With r²SCAN ΔSCF, we obtain for Cl on O's site next to interstitial O in alpha-Al2O3 [R-3c] (charge -1, atom: Cl with 4 Al at 2.12 to 2.44 Å and 6 O at 2.56 to 2.72 Å, part of the defect) (remark: such values missed their lab check, which had only other elements) a Cl 2p XPS chemical shift vs. Cl on the O site (q = +1) of -1.03 eV, a Cl 2p initial-state CLS vs. Cl_O (q = +1) of -1.01 eV and a Cl 2p XPS shift due to final-state effects (referenced to chlorine substituting for oxygen in the +1 charge state) of -0.02 eV.